{"compound": "Ti substituting for Mo in an isolated 2H-MoS₂ monolayer biaxially stretched by 4%", "method": "rev-vdW-DF2", "remark": "such values missed their lab check", "transition level above valence band (0/-1) [eV]": 0.54, "transition level below conduction band (0/-1) [eV]": 0.37, "transition level relative to the vacuum level (0/-1) [eV]": -5.40, "transition level above valence band (-1/-2) [eV]": 1.41, "transition level below conduction band (-1/-2) [eV]": -0.50, "transition level relative to the vacuum level (-1/-2) [eV]": -4.53}
{"compound": "Ru(0001)-p(2×2)-O (θ = 1/4, hcp sites)", "system": "Cl atom (bonded to W, and to 2 Ru of the surface) of intact adsorbed WCl5, coverage = 0.99/nm2", "method": "RPBE ΔSCF on r²SCAN+rVV10 geometries", "remark": "not checked against measurements", "core-level Cl 2p3/2 binding-energy shift (relative to Cl bonded to H in gaseous HCl, after adding the adsorbate-free surface's work function) [eV]": -3.35}
{"compound": "second transition state in the aqueous cleavage of the Si-O bond of Si(OSiH3)2(O⁻)-OSiH3 (a cluster model of SiO2 in an alkali) by H3PO4", "system": "3 further explicit waters, etchant at 1 mol/L, associative path; at this point: Si-O breaks and H transfer", "method": "B3LYP-D4/C-PCM", "Si-O distance (bond to the leaving group) [Å]": 2.187, "magnitude of the imaginary frequency [cm-1]": 86}
{"compound": "bare Pt(111)", "system": "ordered monolayer of the sulfonic acid C12H26O3S (R-SO3H → RSO3* + ½ H2, R = dodecyl), 3.75 molecules per nm², 1 per cell", "method": "rev-vdW-DF2", "remark": "not checked against measurements", "reaction energy per molecule (from the uncoated surface and the gas, negative if favourable) [eV]": -1.40, "reaction energy per area (from the uncoated surface and the gas, negative if favourable) [eV/nm²]": -5.3, "work function of the uncoated surface [eV]": 5.99}